{"compound": "AlCo2NiPt2", "system": "film with its surfaces parallel to the (010) planes, about 7 Å thick (on the ordered crystal's own axes)", "method": "r2SCAN", "net moment [μB/atom]": 0.8}
{"compound": "CrCu8 (001)", "space_group": "I4/mmm", "system": "5.4 Å film", "method": "r2SCAN", "net moment [μB/atom]": 0.5}
{"compound": "HfO6V2 (110)", "space_group": "C2/m", "system": "12.9 Å film", "method": "AM05", "net moment [μB/atom]": 0.2}
{"compound": "Fe7Co2", "space_group": "P-3m1", "system": "(10-10) surface, 13.7 Å film", "method": "HSE03", "net moment [μB/atom]": 2.6}
{"compound": "NiPd2", "system": "film with its surfaces parallel to the (001) planes, about 12 Å thick ({110} on the underlying cubic axes), with Cu for the outermost Pd", "method": "PBEsol", "net moment [μB/atom]": 0.4}
{"compound": "Eu2H3Br", "space_group": "P-3m1", "system": "(11-20) surface, 7.9 Å film", "method": "HSE06", "net moment [μB/atom]": 2.3}
{"compound": "NiO3Tl (001)", "space_group": "Pnma", "system": "10.4 Å film", "method": "HSE06", "net moment [μB/atom]": 0.2}
{"compound": "Np3Sb4Y", "space_group": "Pm-3m", "method": "PBEsol", "net moment [μB/atom]": 1.5}
{"compound": "CrRu5Si4 (110)", "space_group": "P4/mmm", "system": "8.2 Å film", "method": "HSE06", "remark": "not the ground state", "net moment [μB/atom]": 0.2}
{"compound": "FeNb5 (100)", "space_group": "Cmmm", "system": "6.8 Å film", "method": "r2SCAN", "net moment [μB/atom]": 0.3}
{"compound": "F6KMnRb (110)", "space_group": "F-43m", "system": "11.8 Å film", "method": "HSE06", "net moment [μB/atom]": 0.3}
{"compound": "FeHf2Ni6", "space_group": "C2/m", "method": "OFR2", "net moment [μB/atom]": 0.4}